Simulation summary

With PBEsol ΔSCF on r²SCAN geometries, we obtain for the Ta_i defect in alpha-Al2O3 (charge +3, atom: Al with 3 O at 1.76 Å, 2.5 Å from the defect) (remark: such values missed their lab check, which had only other elements; less sure, as charge may have moved towards the hole) an Al 2p core-level shift relative to the perfect crystal of -0.39 eV.
Calculations on a nearest-neighbor Ge_Al–V_N pair in Al1 N1 (charge +2, atom: Al with 3 N at 1.83 to 1.85 Å, 2.1 Å from the defect) with HSE06 ΔSCF on r²SCAN geometries (remark: such values missed their lab check, which had only other elements) yield an Al 2p core-level shift relative to the perfect crystal of 1.48 eV.
With PBEsol ΔSCF on HSE06 geometries, we obtain for an Al atom (bonded to 3 O at 1.69 to 1.72 Å; 2.1 Å from the defect's centre; 4.6 Å into the amorphous Al2O3 from the interface at the Ga face (0001) of Al0.25Ga0.75N) at an O vacancy (charge +2; 4.8 Å into the amorphous Al2O3 from the interface at the Ga face (0001) of Al0.25Ga0.75N) in a stack of Al0.25Ga0.75N(0001) with an overlayer of Al2O3 (remark: atoms' shifts narrowly missed their lab check; one small model of the interface; the glass has partly ordered; includes a wider rearrangement of the stack; the frozen core made Al's shifts 12% off in test molecules) an Al 2p core-level shift relative to the same atom in the defect-free structure of 1.63 eV, an initial-state term of ΔE_B(Al 2p) relative to the same atom in the defect-free model of 1.71 eV and a final-state component of the Al 2p CLS vs. the same atom in the defect-free cell of -0.08 eV.
Calculations on an Al atom (bonded to 3 O at 1.76 to 1.78 Å and 1 N at 1.82 Å; bonded to the added N; 0.5 Å into the amorphous Al2O3 from the interface) at an O vacancy with added NH (charge 0; 1.2 Å into the amorphous InGaZnO4 from the interface) in a stack of a-Al2O3/a-InGaZnO4 stack with HSE06 ΔSCF (remark: atoms' shifts narrowly missed their lab check; one small model of the interface; the frozen core made Al's shifts 12% off in test molecules) yield an aluminum 2p binding energy minus its average over the interior of the amorphous Al2O3 lacking the defect of -0.41 eV.